## Ti3Ge (P42/n), no spin
r2SCAN+rVV10 results
density: 5.42 g/cm³
cohesive energy: 5.19 eV/atom
states at Fermi level: 0.991 per eV per atom

## Ga4Co5Fe (P4/mmm, no. 123)
DFT-r2SCAN results
density: 8.98 g/cm³
energy above competing phases: 14 meV/atom
cohesive energy: 4.17 eV/atom
states at Fermi level: 0.26 per eV per atom

## Ta3B2 (P4/mbm, no. 127)
DFT-r2SCAN results
density: 14.92 g/cm³
energy above competing phases: -31 meV/atom
cohesive energy: 7.95 eV/atom
states at Fermi level: 0.24 per eV per atom
experiment: density = 14.92 g/cm³ (tetragonal, theoretical density from lattice)

## RhCaSi3 (I4mm, no. 107)
DFT-PBEsol results
density: 4.47 g/cm³
energy above competing phases: -14 meV/atom
states at Fermi level: 0.38 per eV per atom

## TaZr4C4 (I4/m, no. 87)
DFT-r2SCAN results
density: 7.81 g/cm³
energy above competing phases: 73 meV/atom
cohesive energy: 7.66 eV/atom
states at Fermi level: 0.44 per eV per atom

## Ga2Zn3Se6 (P3m1, no. 156)
r2SCAN+rVV10 results
density: 5.38 g/cm³
energy above competing phases: 121 meV/atom
cohesive energy: 3.15 eV/atom
states at Fermi level: 0.09 per eV per atom

## Li3Zn2SbO6 (C2/m)
r2SCAN+rVV10 results
density: 5.38 g/cm³
energy above competing phases: 6 meV/atom
cohesive energy: 4.27 eV/atom

## Al2CaP2 (P6_3/mmc, no. 194)
DFT-r2SCAN results
density: 2.43 g/cm³
energy above competing phases: 26 meV/atom
cohesive energy: 4.11 eV/atom

## Mn3NiNd4O12 (P-1, no. 2)
r2SCAN+U results
density: 7.04 g/cm³
energy above competing phases: 3 meV/atom

## λ-lanthanum borate
DFT-r2SCAN results
density: 5.30 g/cm³
energy above competing phases: -69 meV/atom
cohesive energy: 7.07 eV/atom
experiment: LaBO3 (high-temperature monoclinic, P21/m): density = 5.12 g/cm³ (X-ray density)

## IrV4C2 (Cmcm, no. 63)
DFT-r2SCAN results
density: 8.83 g/cm³
energy above competing phases: 99 meV/atom
cohesive energy: 6.40 eV/atom
states at Fermi level: 0.65 per eV per atom

## B1 lithium bromide
DFT-r2SCAN results
density: 3.50 g/cm³
energy above competing phases: 7 meV/atom
cohesive energy: 3.19 eV/atom
experiment: density = 3464 kg/m³ (298 K), cohesive energy = 3.23 eV per atom (NaCl type)

## Bi3TeS6 (P-1, no. 2)
r2SCAN+rVV10 results
density: 5.94 g/cm³
energy above competing phases: 48 meV/atom
cohesive energy: 3.15 eV/atom

## HfTiO4 (P21212)
DFT-r2SCAN results
density: 7.15 g/cm³
energy above competing phases: 44 meV/atom
cohesive energy: 7.25 eV/atom
experiment: HfTiO4 (Pbcn): density = 7.21 g/cm³

## BiGa2P (I-42d, no. 122)
DFT-r2SCAN results
density: 6.22 g/cm³
cohesive energy: 3.05 eV/atom

## V5Li3O10 (P1, no. 1)
r2SCAN+U results
density: 4.04 g/cm³
energy above competing phases: 71 meV/atom